Tl2SrUF8 in Pmmm / r²SCAN+U / ⟨q_Bader⟩(Tl) 0.88 e / ⟨q_Bader⟩(Sr) 1.74 e / ⟨q_Bader⟩(U) 2.89 e / ⟨q_Bader⟩(F) -0.80 e
Y6RuCu5 in Cmmm / r2SCAN / ⟨q_Bader⟩(Y) 1.51 e / ⟨q_Bader⟩(Ru) -2.08 e / ⟨q_Bader⟩(Cu) -1.40 e
Na2BiSbS4 in P2/m / r2SCAN / ⟨q_Bader⟩(Na) 0.86 e / ⟨q_Bader⟩(Bi) 1.39 e / ⟨q_Bader⟩(Sb) 1.30 e / ⟨q_Bader⟩(S) -1.10 e
HfCu2Zn in P63/mmc / r2SCAN / ⟨q_Bader⟩(Hf) 1.64 e / ⟨q_Bader⟩(Cu) -0.77 e / ⟨q_Bader⟩(Zn) -0.09 e
Ca2Au3Zn4Ga in P-4m2 / r2SCAN / ⟨q_Bader⟩(Ca) 1.46 e / ⟨q_Bader⟩(Au) -1.16 e / ⟨q_Bader⟩(Zn) 0.16 e / ⟨q_Bader⟩(Ga) -0.07 e
UMg2Tl2S6 in C2/m / r²SCAN+rVV10 / ⟨q_Bader⟩(Tl) 0.65 e / ⟨q_Bader⟩(Mg) 1.70 e / ⟨q_Bader⟩(U) 2.18 e / ⟨q_Bader⟩(S) -1.15 e
Li4OCl2 in I4/mmm / r2SCAN / ⟨q_Bader⟩(Li) 0.90 e / ⟨q_Bader⟩(O) -1.73 e / ⟨q_Bader⟩(Cl) -0.93 e
Au5Pt3 in Cmmm / r2SCAN / ⟨q_Bader⟩(Pt) -0.08 e / ⟨q_Bader⟩(Au) 0.05 e
HgAsS2 in C2 / r²SCAN+rVV10 / ⟨q_Bader⟩(Hg) 0.58 e / ⟨q_Bader⟩(As) 0.58 e / ⟨q_Bader⟩(S) -0.58 e
LiFrTe in P4/nmm / r²SCAN+rVV10 / ⟨q_Bader⟩(Fr) 0.72 e / ⟨q_Bader⟩(Li) 0.88 e / ⟨q_Bader⟩(Te) -1.60 e
Rh5RuZr6 in Cmmm / r2SCAN / ⟨q_Bader⟩(Zr) 1.57 e / ⟨q_Bader⟩(Ru) -1.52 e / ⟨q_Bader⟩(Rh) -1.58 e
MgAgF6 in P-31c / r2SCAN / ⟨q_Bader⟩(Ag) 1.84 e / ⟨q_Bader⟩(Mg) 1.80 e / ⟨q_Bader⟩(F) -0.61 e
Fe8MnZr3 in R3m / r2SCAN / ⟨q_Bader⟩(Zr) 1.38 e / ⟨q_Bader⟩(Mn) 0.26 e / ⟨q_Bader⟩(Fe) -0.55 e
PdBe12 in I4/mmm / r2SCAN / ⟨q_Bader⟩(Pd) -1.16 e / ⟨q_Bader⟩(Be) 1.20 e
Fe3VTa4 in Pmmm / r2SCAN / ⟨q_Bader⟩(Ta) 0.55 e / ⟨q_Bader⟩(V) 0.29 e / ⟨q_Bader⟩(Fe) -0.83 e
Ca2CoIrN2 in Pmmm / r2SCAN / ⟨q_Bader⟩(Ca) 1.45 e / ⟨q_Bader⟩(Co) 0.23 e / ⟨q_Bader⟩(Ir) -0.20 e / ⟨q_Bader⟩(N) -1.47 e
GaZr4C2 in Cmcm / r2SCAN / ⟨q_Bader⟩(Zr) 1.52 e / ⟨q_Bader⟩(Ga) -1.72 e / ⟨q_Bader⟩(C) -2.18 e
Cu3Ca2 in Cmce / r2SCAN / ⟨q_Bader⟩(Ca) 1.29 e / ⟨q_Bader⟩(Cu) -0.86 e
manganese antimonide in Pmma / r2SCAN / ⟨q_Bader⟩(Mn) 0.46 e / ⟨q_Bader⟩(Sb) -0.46 e
TlPbYF6 in P42nm / r2SCAN / ⟨q_Bader⟩(Tl) 0.89 e / ⟨q_Bader⟩(Pb) 1.63 e / ⟨q_Bader⟩(Y) 2.39 e / ⟨q_Bader⟩(F) -0.82 e
PdGa5 in P21/m / r2SCAN / ⟨q_Bader⟩(Pd) -0.88 e / ⟨q_Bader⟩(Ga) 0.18 e
MgBiF6 in R-3 / r2SCAN / ⟨q_Bader⟩(Bi) 2.61 e / ⟨q_Bader⟩(Mg) 1.80 e / ⟨q_Bader⟩(F) -0.73 e
RhNi3Y4 in Pmm2 / r2SCAN / ⟨q_Bader⟩(Y) 1.53 e / ⟨q_Bader⟩(Ni) -1.43 e / ⟨q_Bader⟩(Rh) -1.83 e
Ga2Cu2La in P4/nmm / r2SCAN / ⟨q_Bader⟩(La) 1.54 e / ⟨q_Bader⟩(Cu) -0.52 e / ⟨q_Bader⟩(Ga) -0.24 e
Pb4SBr6 in Cm / r²SCAN+rVV10 / ⟨q_Bader⟩(Pb) 1.18 e / ⟨q_Bader⟩(S) -0.98 e / ⟨q_Bader⟩(Br) -0.62 e
(H3O)Cl·5H2O in Pbcm / r²SCAN+rVV10 / ⟨q_Bader⟩(O) -1.25 e / ⟨q_Bader⟩(H) 0.63 e / ⟨q_Bader⟩(Cl) -0.75 e
BiBa8Sb3Br4 in R-3m / r²SCAN+rVV10 / ⟨q_Bader⟩(Ba) 1.35 e / ⟨q_Bader⟩(Bi) -1.79 e / ⟨q_Bader⟩(Sb) -1.84 e / ⟨q_Bader⟩(Br) -0.87 e
TiICl2 in P-1 / r²SCAN+U+rVV10 / ⟨q_Bader⟩(Ti) 1.82 e / ⟨q_Bader⟩(I) -0.49 e / ⟨q_Bader⟩(Cl) -0.66 e
SnCaS3 in R-3 / r2SCAN / ⟨q_Bader⟩(Ca) 1.54 e / ⟨q_Bader⟩(Sn) 1.74 e / ⟨q_Bader⟩(S) -1.09 e
BaMgZn2In2 in P-3m1 / r2SCAN / ⟨q_Bader⟩(Ba) 1.19 e / ⟨q_Bader⟩(Mg) 1.52 e / ⟨q_Bader⟩(Zn) -0.60 e / ⟨q_Bader⟩(In) -0.75 e
Au4Cs7At in Cm / r2SCAN / ⟨q_Bader⟩(Cs) 0.70 e / ⟨q_Bader⟩(Au) -1.01 e / ⟨q_Bader⟩(At) -0.84 e
DyBaIO6 in P312 / r2SCAN / ⟨q_Bader⟩(Ba) 1.71 e / ⟨q_Bader⟩(Dy) 2.22 e / ⟨q_Bader⟩(I) 3.64 e / ⟨q_Bader⟩(O) -1.26 e